- La2O2Se (lanthanum oxyselenide) (space group P6_3/mmc, hexagonal): DFT (r2SCAN) maximum phonon wavenumber 519 cm⁻¹, average phonon frequency 215 cm⁻¹, TD derived from the average phonon frequency 412 K, width of the largest phonon bandgap 0 cm⁻¹, zero-point vibrational energy 40.0 meV atom⁻¹, cV(298 K) 0.288 J/(g K)
- Ag3(AsO4)2 (space group P2_1/c, monoclinic): DFT (r2SCAN) maximum phonon wavenumber 846 cm⁻¹, frequency of the highest longitudinal optical (LO) mode at the Γ point 846 cm⁻¹, average phonon frequency 342 cm⁻¹, TD derived from the average phonon frequency 657 K, width of the largest phonon bandgap 172 cm⁻¹, zero-point vibrational energy 63.7 meV atom⁻¹
- Li4FeN2 (space group P-1): DFT (r2SCAN) maximum phonon wavenumber 811 cm⁻¹, frequency of the highest longitudinal optical (LO) mode at the Γ point 808 cm⁻¹, average phonon frequency 380 cm⁻¹, TD derived from the average phonon frequency 730 K, width of the largest phonon bandgap 87 cm⁻¹, zero-point vibrational energy 70.8 meV atom⁻¹
- NiScGaO4 (space group Imma, orthorhombic): r²SCAN+U maximum phonon wavenumber 723 cm⁻¹, average phonon frequency 371 cm⁻¹, TD derived from the average phonon frequency 712 K, width of the largest phonon bandgap 0 cm⁻¹, zero-point vibrational energy 69.0 meV atom⁻¹, cV(298 K) 0.556 J/(g K)
- Fr3Fe2Cl9 (space group P6_3/mmc, hexagonal): r²SCAN+U+rVV10 maximum phonon wavenumber 334 cm⁻¹, frequency of the highest longitudinal optical (LO) mode at the Γ point 333 cm⁻¹, average phonon frequency 141 cm⁻¹, TD derived from the average phonon frequency 270 K, width of the largest phonon bandgap 34 cm⁻¹, zero-point vibrational energy 26.2 meV atom⁻¹
- spinel Ho2MgSe4: r²SCAN+rVV10 maximum phonon wavenumber 289 cm⁻¹, frequency of the highest longitudinal optical (LO) mode at the Γ point 289 cm⁻¹, average phonon frequency 142 cm⁻¹, TD derived from the average phonon frequency 273 K, width of the largest phonon bandgap 31 cm⁻¹, zero-point vibrational energy 26.5 meV atom⁻¹
- BaSrO2 (space group R-3m, rhombohedral): DFT (r2SCAN) maximum phonon wavenumber 439 cm⁻¹, frequency of the highest longitudinal optical (LO) mode at the Γ point 439 cm⁻¹, average phonon frequency 189 cm⁻¹, TD derived from the average phonon frequency 363 K, width of the largest phonon bandgap 0 cm⁻¹, zero-point vibrational energy 35.2 meV atom⁻¹
- BaY2O2 (space group I4/mmm, tetragonal): r²SCAN+rVV10 (remark: has imaginary modes; may be too low, without LO-TO splitting) maximum phonon wavenumber 581 cm⁻¹
- Ag2Sc2HfS6 (space group P-31m, trigonal): DFT (r2SCAN) maximum phonon wavenumber 368 cm⁻¹, frequency of the highest longitudinal optical (LO) mode at the Γ point 365 cm⁻¹, average phonon frequency 190 cm⁻¹, TD derived from the average phonon frequency 365 K, width of the largest phonon bandgap 13 cm⁻¹, zero-point vibrational energy 35.4 meV atom⁻¹
- Ba2Ag(PO4)2 (space group C2/m, monoclinic): DFT (r2SCAN) maximum phonon wavenumber 1135 cm⁻¹, frequency of the highest longitudinal optical (LO) mode at the Γ point 1125 cm⁻¹, average phonon frequency 416 cm⁻¹, TD derived from the average phonon frequency 797 K, width of the largest phonon bandgap 297 cm⁻¹, zero-point vibrational energy 77.3 meV atom⁻¹
- RbZrS2F (space group P21/m): r²SCAN+rVV10 maximum phonon wavenumber 565 cm⁻¹, frequency of the highest longitudinal optical (LO) mode at the Γ point 564 cm⁻¹, average phonon frequency 197 cm⁻¹, TD derived from the average phonon frequency 378 K, width of the largest phonon bandgap 131 cm⁻¹, zero-point vibrational energy 36.7 meV atom⁻¹
- Cs2KIrO6 (space group Fm-3m, cubic): DFT (r2SCAN) maximum phonon wavenumber 790 cm⁻¹, average phonon frequency 288 cm⁻¹, TD derived from the average phonon frequency 553 K, width of the largest phonon bandgap 163 cm⁻¹, zero-point vibrational energy 53.6 meV atom⁻¹, cV(298 K) 0.341 J/(g K)
- TlTeF5 (space group Pnma, orthorhombic): r²SCAN+rVV10 maximum phonon wavenumber 598 cm⁻¹, frequency of the highest longitudinal optical (LO) mode at the Γ point 598 cm⁻¹, average phonon frequency 227 cm⁻¹, TD derived from the average phonon frequency 435 K, width of the largest phonon bandgap 60 cm⁻¹, zero-point vibrational energy 42.1 meV atom⁻¹
- TbAl (space group Pbcm, orthorhombic): DFT (r2SCAN) maximum phonon wavenumber 342 cm⁻¹, average phonon frequency 162 cm⁻¹, TD derived from the average phonon frequency 311 K, width of the largest phonon bandgap 39 cm⁻¹, zero-point vibrational energy 30.2 meV atom⁻¹, cV(298 K) 0.252 J/(g K)
- SrGe4O9 (space group P321, trigonal): DFT (r2SCAN) maximum phonon wavenumber 927 cm⁻¹, frequency of the highest longitudinal optical (LO) mode at the Γ point 920 cm⁻¹, average phonon frequency 409 cm⁻¹, TD derived from the average phonon frequency 784 K, width of the largest phonon bandgap 45 cm⁻¹, zero-point vibrational energy 76.0 meV atom⁻¹
- HgZnS2 (space group Pmc2_1, orthorhombic): DFT (r2SCAN) maximum phonon wavenumber 332 cm⁻¹, frequency of the highest longitudinal optical (LO) mode at the Γ point 332 cm⁻¹, average phonon frequency 178 cm⁻¹, TD derived from the average phonon frequency 341 K, width of the largest phonon bandgap 47 cm⁻¹, zero-point vibrational energy 33.0 meV atom⁻¹
- C20H20MnN2O8 (space group P-1): r²SCAN+rVV10 maximum phonon wavenumber 3507 cm⁻¹, frequency of the highest longitudinal optical (LO) mode at the Γ point 3504 cm⁻¹, average phonon frequency 1105 cm⁻¹, TD derived from the average phonon frequency 2119 K, width of the largest phonon bandgap 1352 cm⁻¹, zero-point vibrational energy 205.5 meV atom⁻¹
- CrGa4 (space group Im-3m, cubic): DFT (r2SCAN) (remark: may be too low, without LO-TO splitting) maximum phonon wavenumber 384 cm⁻¹
- SrCd2Sb2 (space group P-3m1): r²SCAN+rVV10 maximum phonon wavenumber 164 cm⁻¹, frequency of the highest longitudinal optical (LO) mode at the Γ point 164 cm⁻¹, average phonon frequency 98 cm⁻¹, TD derived from the average phonon frequency 189 K, width of the largest phonon bandgap 0 cm⁻¹, zero-point vibrational energy 18.3 meV atom⁻¹
- ZnMnSe2 (space group P3m1, trigonal): DFT (r2SCAN) maximum phonon wavenumber 251 cm⁻¹, average phonon frequency 151 cm⁻¹, TD derived from the average phonon frequency 290 K, width of the largest phonon bandgap 0 cm⁻¹, zero-point vibrational energy 28.1 meV atom⁻¹, cV(298 K) 0.340 J/(g K)
- Ga2V3O8 (space group C2/c, monoclinic): r²SCAN+U maximum phonon wavenumber 779 cm⁻¹, frequency of the highest longitudinal optical (LO) mode at the Γ point 771 cm⁻¹, average phonon frequency 396 cm⁻¹, TD derived from the average phonon frequency 761 K, width of the largest phonon bandgap 0 cm⁻¹, zero-point vibrational energy 73.7 meV atom⁻¹
- BeZnGe2As4 (space group I-42m, tetragonal): DFT (r2SCAN) (remark: may be too low, without LO-TO splitting) maximum phonon wavenumber 532 cm⁻¹
- TiAuIn (space group F-43m, cubic): DFT (r2SCAN) maximum phonon wavenumber 237 cm⁻¹, frequency of the highest longitudinal optical (LO) mode at the Γ point 213 cm⁻¹, average phonon frequency 151 cm⁻¹, TD derived from the average phonon frequency 290 K, width of the largest phonon bandgap 23 cm⁻¹, zero-point vibrational energy 28.1 meV atom⁻¹
- BaSc2S4 (space group Cmcm, orthorhombic): DFT (r2SCAN) maximum phonon wavenumber 400 cm⁻¹, frequency of the highest longitudinal optical (LO) mode at the Γ point 400 cm⁻¹, average phonon frequency 198 cm⁻¹, TD derived from the average phonon frequency 380 K, width of the largest phonon bandgap 0 cm⁻¹, zero-point vibrational energy 36.9 meV atom⁻¹
- Sr2YMn3O8 (space group P4/mmm, tetragonal): r²SCAN+U (remark: may be too low, without LO-TO splitting) maximum phonon wavenumber 577 cm⁻¹
- MgAgP (space group F-43m): DFT (r2SCAN) maximum phonon wavenumber 328 cm⁻¹, frequency of the highest longitudinal optical (LO) mode at the Γ point 328 cm⁻¹, average phonon frequency 176 cm⁻¹, TD derived from the average phonon frequency 338 K, width of the largest phonon bandgap 46 cm⁻¹, zero-point vibrational energy 32.8 meV atom⁻¹
- Ag2HgSnS4 (space group I-42m, tetragonal): r²SCAN+rVV10 (remark: may be too low, without LO-TO splitting) maximum phonon wavenumber 353 cm⁻¹
- MgGa2O4 (space group P4122): DFT (r2SCAN) maximum phonon wavenumber 748 cm⁻¹, frequency of the highest longitudinal optical (LO) mode at the Γ point 748 cm⁻¹, average phonon frequency 401 cm⁻¹, TD derived from the average phonon frequency 769 K, width of the largest phonon bandgap 0 cm⁻¹, zero-point vibrational energy 74.6 meV atom⁻¹
- Sr2ScF7 (space group P21/c): DFT (r2SCAN) maximum phonon wavenumber 537 cm⁻¹, frequency of the highest longitudinal optical (LO) mode at the Γ point 537 cm⁻¹, average phonon frequency 253 cm⁻¹, TD derived from the average phonon frequency 486 K, width of the largest phonon bandgap 0 cm⁻¹, zero-point vibrational energy 47.1 meV atom⁻¹
- HgZnSeS (space group R3m, rhombohedral): r²SCAN+rVV10 maximum phonon wavenumber 329 cm⁻¹, frequency of the highest longitudinal optical (LO) mode at the Γ point 329 cm⁻¹, average phonon frequency 153 cm⁻¹, TD derived from the average phonon frequency 293 K, width of the largest phonon bandgap 24 cm⁻¹, zero-point vibrational energy 28.4 meV atom⁻¹
- CsCd4P3 (space group P4/mmm, tetragonal): r²SCAN+rVV10 maximum phonon wavenumber 280 cm⁻¹, frequency of the highest longitudinal optical (LO) mode at the Γ point 277 cm⁻¹, average phonon frequency 135 cm⁻¹, TD derived from the average phonon frequency 258 K, width of the largest phonon bandgap 0 cm⁻¹, zero-point vibrational energy 25.0 meV atom⁻¹
- KTeOF3 (space group P2_1, monoclinic): DFT (r2SCAN) maximum phonon wavenumber 871 cm⁻¹, frequency of the highest longitudinal optical (LO) mode at the Γ point 871 cm⁻¹, average phonon frequency 248 cm⁻¹, TD derived from the average phonon frequency 475 K, width of the largest phonon bandgap 270 cm⁻¹, zero-point vibrational energy 46.0 meV atom⁻¹